* KGaAl₂SnP₄ (P3m1), temperature: 300: Boltzmann equation in PET-MAD, on a structure that the potential relaxed and DFT didn't mean phonon thermal conductivity κ_ph at 300 K from the Peierls-Boltzmann equation with a learned interatomic potential 10.68 W/m·K, largest eigenvalue of the κ_l tensor at 300 K (MLIP + BTE) 14.69 W/m·K, smallest eigenvalue of κ_lat (ML potential, phonon BTE, T = 300 K) 2.67 W/m·K, ratio of largest to smallest principal lattice thermal conductivity at 300 K from the phonon Boltzmann equation with a machine-learnt potential 5.51, direction-averaged LTC in the isotopically pure limit at 300 K (MLP-based phonon BTE) 11.08 W/m·K, average phonon linewidth-to-frequency ratio at 300 K from the Boltzmann transport equation with a machine-learned interatomic potential 0.67 %
* CuCoO2 (P63/mmc), temperature: 300: Boltzmann equation in PET-MAD, on a structure that the potential relaxed and DFT didn't mean phonon thermal conductivity κ_ph at 300 K from the Peierls-Boltzmann equation with a learned interatomic potential 98.48 W/m·K, largest eigenvalue of the κ_l tensor at 300 K (MLIP + BTE) 102.72 W/m·K, smallest eigenvalue of κ_lat (ML potential, phonon BTE, T = 300 K) 89.99 W/m·K, ratio of largest to smallest principal lattice thermal conductivity at 300 K from the phonon Boltzmann equation with a machine-learnt potential 1.14, direction-averaged LTC in the isotopically pure limit at 300 K (MLP-based phonon BTE) 101.61 W/m·K, average phonon linewidth-to-frequency ratio at 300 K from the Boltzmann transport equation with a machine-learned interatomic potential 2.10 %
* copper scandium sulfide CuScS₂ (P3m1), temperature: 300: Boltzmann equation in PET-MAD, on a structure that the potential relaxed and DFT didn't mean phonon thermal conductivity κ_ph at 300 K from the Peierls-Boltzmann equation with a learned interatomic potential 4.42 W/m·K, largest eigenvalue of the κ_l tensor at 300 K (MLIP + BTE) 4.77 W/m·K, smallest eigenvalue of κ_lat (ML potential, phonon BTE, T = 300 K) 3.71 W/m·K, ratio of largest to smallest principal lattice thermal conductivity at 300 K from the phonon Boltzmann equation with a machine-learnt potential 1.29, direction-averaged LTC in the isotopically pure limit at 300 K (MLP-based phonon BTE) 4.44 W/m·K, average phonon linewidth-to-frequency ratio at 300 K from the Boltzmann transport equation with a machine-learned interatomic potential 2.96 %
* titanium tin oxide Ti₃Sn₇O₂₀ (Cmmm), temperature: 300: Boltzmann equation in PET-MAD, on a structure that the potential relaxed and DFT didn't mean phonon thermal conductivity κ_ph at 300 K from the Peierls-Boltzmann equation with a learned interatomic potential 16.26 W/m·K, direction-averaged LTC in the isotopically pure limit at 300 K (MLP-based phonon BTE) 16.64 W/m·K, average phonon linewidth-to-frequency ratio at 300 K from the Boltzmann transport equation with a machine-learned interatomic potential 1.40 %, coherence (tunnelling) conductivity normalised to total κ_L at 300 K (BTE, MLIP force constants) 5.00 %, four-phonon scattering rate normalized to the total rate for heat-carrying phonons at 300 K (BTE with MLP force constants) 3.0 %, phonon mean free path at 50% cumulative lattice thermal conductivity at 300 K (BTE, machine-learning potential) 55.8 nm
* calcium platinum oxide CaPtO₂ (C2/m), temperature: 300: Boltzmann equation in PET-MAD, on a structure that the potential relaxed and DFT didn't mean phonon thermal conductivity κ_ph at 300 K from the Peierls-Boltzmann equation with a learned interatomic potential 21.05 W/m·K, largest eigenvalue of the κ_l tensor at 300 K (MLIP + BTE) 40.30 W/m·K, smallest eigenvalue of κ_lat (ML potential, phonon BTE, T = 300 K) 8.15 W/m·K, ratio of largest to smallest principal lattice thermal conductivity at 300 K from the phonon Boltzmann equation with a machine-learnt potential 4.95, direction-averaged LTC in the isotopically pure limit at 300 K (MLP-based phonon BTE) 21.24 W/m·K, average phonon linewidth-to-frequency ratio at 300 K from the Boltzmann transport equation with a machine-learned interatomic potential 1.53 %
* manganese aluminum oxide MnAl₂O₄ (Fd3̄m), temperature: 300: Boltzmann equation in PET-OMat, on a structure that the potential relaxed and DFT didn't mean phonon thermal conductivity κ_ph at 300 K from the Peierls-Boltzmann equation with a learned interatomic potential 13.08 W/m·K, largest eigenvalue of the κ_l tensor at 300 K (MLIP + BTE) 13.08 W/m·K, smallest eigenvalue of κ_lat (ML potential, phonon BTE, T = 300 K) 13.08 W/m·K, ratio of largest to smallest principal lattice thermal conductivity at 300 K from the phonon Boltzmann equation with a machine-learnt potential 1.00, direction-averaged LTC in the isotopically pure limit at 300 K (MLP-based phonon BTE) 13.09 W/m·K, average phonon linewidth-to-frequency ratio at 300 K from the Boltzmann transport equation with a machine-learned interatomic potential 1.50 %
* beryllium zirconium iodide BeZr₆I₁₂ (R3̄), temperature: 300: Boltzmann equation in PET-MAD, on a structure that the potential relaxed and DFT didn't mean phonon thermal conductivity κ_ph at 300 K from the Peierls-Boltzmann equation with a learned interatomic potential 0.73 W/m·K, largest eigenvalue of the κ_l tensor at 300 K (MLIP + BTE) 0.79 W/m·K, smallest eigenvalue of κ_lat (ML potential, phonon BTE, T = 300 K) 0.63 W/m·K, ratio of largest to smallest principal lattice thermal conductivity at 300 K from the phonon Boltzmann equation with a machine-learnt potential 1.25, direction-averaged LTC in the isotopically pure limit at 300 K (MLP-based phonon BTE) 0.78 W/m·K, average phonon linewidth-to-frequency ratio at 300 K from the Boltzmann transport equation with a machine-learned interatomic potential 1.60 %
* calcite-type AlBO₃, temperature: 300, grain: 20: Boltzmann equation in PET-MAD, on a structure that the potential relaxed and DFT didn't mean phonon thermal conductivity κ_ph at 300 K from the Peierls-Boltzmann equation with a learned interatomic potential 40.62 W/m·K, largest eigenvalue of the κ_l tensor at 300 K (MLIP + BTE) 41.03 W/m·K, smallest eigenvalue of κ_lat (ML potential, phonon BTE, T = 300 K) 39.82 W/m·K, ratio of largest to smallest principal lattice thermal conductivity at 300 K from the phonon Boltzmann equation with a machine-learnt potential 1.03, direction-averaged LTC in the isotopically pure limit at 300 K (MLP-based phonon BTE) 41.20 W/m·K, average phonon linewidth-to-frequency ratio at 300 K from the Boltzmann transport equation with a machine-learned interatomic potential 0.59 %